Computed values

| Compound | Case | Theory | Remark | Result |
|---|---|---|---|---|
| methylated amorphous SiO2 with 2.8 × 10¹⁴ Si-CH3/cm² and 1.4 × 10¹⁴ OH/cm² (SiOCH model) | reaction O-[C3H9Si]* + SiH2I2 → O-SiH2I* + [C3H9Si]I at a full inhibitor layer of (dimethylamino)trimethylsilane (bound by SiMe3(NMe2) + H* → SiC3H9* + C2H7N; 0.7 per nm²), in-plane cell area 1.45 nm², pressure of the gas 10 Pa | transition-state theory on optB88-vdW//r2SCAN+rVV10 | not checked against measurements; one patch of a glass that a learned potential made; the slab may have a lower form; with estimated vibrations | log10 of the first-order rate constant for reaction of the adsorbed species, in s⁻¹, at 400 °C -5.1 |
| amorphous Si3N4 film surface with NH2 and NH site densities of 4.3 and 4.3 nm⁻², respectively | reaction [C4H7O2]* + MoCl5 → Cl* + [C4H7O2]MoCl4 at a full inhibitor layer of butanoic acid (bound by nPrCOOH + NH2* → C4H7O2* + NH3; 4.3 per nm²), in-plane cell area 1.16 nm², pressure of the gas 10 Pa | transition-state theory on rev-vdW-DF2//r2SCAN+rVV10 | not checked against measurements; a structure isn't fully relaxed; from a constrained structure, not a true saddle; its edge-sharing tetrahedra may be unusually reactive; its electronic state is in doubt; one patch of a glass that a learned potential made; other bonds change too; the slab has a lower form; with estimated vibrations | log10 of the first-order rate constant for reaction of the adsorbed species, in s⁻¹, at 400 °C -20.9 |
| clean Ru(0001) | reaction [C4H11O3P]* + Ru(chd)(CO)3 → [C4H11O3P]Ru(chd)(CO)2* + CO (Ru(chd)(CO)3 = tricarbonyl(1,3-cyclohexadiene)ruthenium) at a full inhibitor layer of butylphosphonic acid (bound by BuPO3H2 → PC4H10O3* + ½ H2; 5.7 per nm²), in-plane cell area 1.57 nm², pressure of the gas 10 Pa | transition-state theory on rev-vdW-DF2//r2SCAN+rVV10 | not checked against measurements; from a constrained structure, not a true saddle; the reference layer relaxed to a lower form; with estimated vibrations | log10 of the first-order rate constant for reaction of the adsorbed species, in s⁻¹, at 250 °C -66.2 |
| hydroxylated monoclinic HfO2(-111) surface with 2.3 terminal and 2.3 bridging OH groups per nm² | reaction aniline → NHPh* + H* (by N-H scission), in-plane cell area 1.31 nm², pressure of the gas 10 Pa | transition-state theory on ωB97M-V//r2SCAN+rVV10 | r2SCAN+rVV10 missed its lab check on sticking probabilities; the adsorbed and transition states count from slightly different forms of the surface; the reference surface relaxed to a lower form; the surface rearranged as it relaxed; with estimated vibrations | log10 of the first-order rate constant for reaction of the adsorbed species, in s⁻¹, at 250 °C 3.0 |
| amorphous Al2O3 with 7.2 OH per nm² | reaction O-H* + HfCpCl3 → O-HfCl3* + CpH (HfCpCl3 = trichloro(cyclopentadienyl)hafnium), 1.11 nm² cell, gas at 10 Pa | transition-state theory on optB88-vdW//r2SCAN+rVV10 | r2SCAN+rVV10 missed its lab check on sticking probabilities; a higher saddle may lie on the way; includes a surface proton's move; one patch of a glass that a learned potential made; other bonds change too; the slab has a lower form; with estimated vibrations | log10 of the first-order rate constant for reaction of the adsorbed species, in s⁻¹, at 250 °C 2.5 |